| formula | space group | system | method | remark | result |
|---|---|---|---|---|---|
| underdense amorphous InGaZnO<sub>4</sub> of density 5.53 g/cm³ | - | O atom (neighbours Zn at 2.05 Å (which has 4 O), In at 2.12 Å (5 O), In at 2.18 Å (3 O), In at 2.22 Å (6 O); 2.9 Å from the defect) at an O vacancy holding one H (charge 0; as H on metal; the missing O was bonded to 3 In and 1 Ga; nearest metals Ga at 1.9 Å, In at 2.3 Å, In at 2.5 Å, In at 2.8 Å and In at 2.9 Å) | LAK on r²SCAN geometries | not checked against measurements; a learned potential made the glass; this form is never the stable one in HSE06 | Fermi contact coupling A<sub>iso</sub> of ¹⁷O -50.6 MHz; ¹⁷O HFC tensor principal value of least magnitude -39.1 MHz; ¹⁷O HFC tensor principal value of intermediate magnitude -39.3 MHz; largest-magnitude principal value of the ¹⁷O hyperfine tensor -73.3 MHz |
| hydroxylated monoclinic HfO2(-111), with 2.3 terminal OH and 2.3 bridging OH per nm² | - | Cl atom (in Cl3Zr; bonded to Zr, and to Hf of the surface; Cl-Zr 2.61 Å, Cl-surface Hf 2.71 Å) of the adsorbed product of the step O-H* + ZrCl4 → O-ZrCl3* + HCl, coverage 0.76 per nm² | r²SCAN on r²SCAN+rVV10 geometries | the product may have lower forms | Bader effective charge of chlorine in the ground state -0.69 e; atoms-in-molecules (AIM) charge on Cl with the core vacancy present and its charge counted 0.03 e; Bader electrons gained by the adsorbate upon core-hole creation (overestimates the charge transfer) 0.23 |
| SiO<sub>2</sub>(101) (α-cristobalite, single SiOH: 4.9 nm⁻²) | - | Hf atom (in C4H15HfN2O3Si; bonded to 3 O and N, and to 2 O of the surface) of the adsorbed product of the step Hf-O-H* + SiH(NMe2)3 → Hf-O-SiH(NMe2)2* + HNMe2 (earlier: HfCl4 binds at O-H and loses Cl as HCl, then H2O replaces the grafted group's Cl with OH, releasing HCl (three times)), adsorbate coverage of 0.61 per nm² | r²SCAN on r²SCAN+rVV10 geometries | the product may have lower forms | Bader effective charge of hafnium in the ground state 2.64 e; atoms-in-molecules (AIM) charge on Hf with the core vacancy present and its charge counted 2.80 e; Bader electrons gained by the adsorbate upon core-hole creation (overestimates the charge transfer) 0.29 |
| single Sb-for-Al substitution in the terminating Al plane of Al<sub>3</sub>Ta(110) | - | - | rev-vdW-DF2 | this method missed its lab check on pure metals | ΔE<sub>sub</sub> (Sb from SbH<sub>3</sub>(g) − 3/2 H<sub>2</sub>(g), Al to Al(s)) -1.78 eV; E<sub>segr</sub> from a like site at 5.3 Å depth to this site (negative if exothermic) -1.74 eV |
| an adlayer of SiH on Si-terminated PtSi(011) (axes b < a < c) | - | 1.58 nm² cell | r²SCAN+rVV10//rev-vdW-DF2 | not checked against measurements | adsorbate formation energy averaged over the layer, 0.6 nm⁻², with chemical potentials set by SiH<sub>4</sub>(g) and H<sub>2</sub>(g) -0.24 eV; adsorbate formation energy averaged over the layer, 2.5 nm⁻², with chemical potentials set by SiH<sub>4</sub>(g) and H<sub>2</sub>(g) -0.50 eV; adsorbate formation energy averaged over the layer, 5.1 nm⁻², with chemical potentials set by SiH<sub>4</sub>(g) and H<sub>2</sub>(g) -0.48 eV; adsorbate formation energy averaged over the layer, 7.6 nm⁻², with chemical potentials set by SiH<sub>4</sub>(g) and H<sub>2</sub>(g) -0.47 eV; adsorbate formation energy averaged over the layer, 10.1 nm⁻², with chemical potentials set by SiH<sub>4</sub>(g) and H<sub>2</sub>(g) -0.46 eV; adsorbate formation energy averaged over the layer, 11.4 nm⁻², with chemical potentials set by SiH<sub>4</sub>(g) and H<sub>2</sub>(g) -0.38 eV |
| CHCCCH* dissociation to CHCCC* + H* at the (110) surface of molybdenum | - | - | harmonic transition-state theory on r²SCAN+rVV10//rev-vdW-DF2 | the same calculation in rev-vdW-DF2 missed its lab check on barriers | lg(k<sub>fwd</sub>/s⁻¹) at 200 °C 4.9; lg(k<sub>fwd</sub>/s⁻¹) at 300 °C 6.4; lg(k<sub>fwd</sub>/s⁻¹) at 400 °C 7.4; lg(k<sub>rev</sub>/s⁻¹) at 300 °C, site-normalised, unit coverages 3.4; base-10 logarithm of the reactive sticking coefficient at 300 °C 0.0 |
| Ni<sub>2</sub>ScSi<sub>2</sub> | No. 139 | geometry optimized at the r²SCAN level | PBEsol + Boltzmann transport with a constant mean free path | not checked against measurements | transverse ordinary magnetoresistance Δρ/ρ<sub>0</sub> (three-axis mean, B × mean free path = 100 T·nm) 0.73 %; transverse ordinary magnetoresistance Δρ/ρ<sub>0</sub> (three-axis mean, B × mean free path = 1000 T·nm) 25 %; orbital Δρ/ρ (B ∥ I, three-axis average, Bℓ = 100 T nm) 0.37 %; orbital Δρ/ρ (B ∥ I, three-axis average, Bℓ = 1000 T nm) 11 % |
| Co–W pair (neutral atoms, isolated) | - | lowest electronic state found, unrestricted calculation | scalar-relativistic r²SCAN | - | twice the total spin projection (2S_z) at 1.3 Å 3; twice the total spin projection (2S_z) at 1.4 Å 3; twice the total spin projection (2S_z) at 1.5 Å 3; twice the total spin projection (2S_z) at 1.6 Å 3; twice the total spin projection (2S_z) at 1.8 Å 3 |
| RuF<sub>2</sub>* → RuF* + F* step on ruthenium/silicon-terminated CsCl-type RuSi(110) | - | - | harmonic transition-state theory on RPBE//rev-vdW-DF2 | - | lg(k<sub>fwd</sub>/s⁻¹) at 200 °C 11.2; lg(k<sub>fwd</sub>/s⁻¹) at 300 °C 11.5; lg(k<sub>fwd</sub>/s⁻¹) at 400 °C 11.8; lg(k<sub>rev</sub>/s⁻¹) at 300 °C, site-normalised, unit coverages 1.8 |
| Si(100)-(2×1):Cl with one Cl per dimer atom | - | reaction AsH3 → AsH2* + H* (opening one of the surface's Si-Si bonds), in-plane cell area 1.18 nm², pressure of the gas 10 Pa | transition-state theory on HSE06-D3(BJ)//r²SCAN+rVV10 | r2SCAN+rVV10 missed its lab check on sticking probabilities; the product can fall back, so it assumes a further step that takes 1 s; with estimated vibrations | log10 of the net rate per site in s⁻¹ at 150 °C, ignoring competing reactions -20.1; log10 of the net rate per site in s⁻¹ at 250 °C, ignoring competing reactions -16.1; log10 of the net rate per site in s⁻¹ at 350 °C, ignoring competing reactions -14.4; log10 of the net rate per site in s⁻¹ at 450 °C, ignoring competing reactions -14.2 |
| the reaction Ir(C2H4)2(Cp)* + H* → Ir(C2H4)2* + CpH* on Ir(111) | - | - | optB88-vdW//rev-vdW-DF2 | this method puts whole depositions too far uphill | surface reaction energy ΔE, each adsorbate in its own cell -2.29 eV |
| alpha-TeO<sub>2</sub> | - | niobium-on-tellurium substitution | r²SCAN with HSE06 band edges | less sure for a partly filled d or f shell; the host's gap may be too narrow; this method missed its lab check | E(+/-) - E<sub>VBM</sub> 2.64 eV; E<sub>CBM</sub> - E(+/-) 1.52 eV |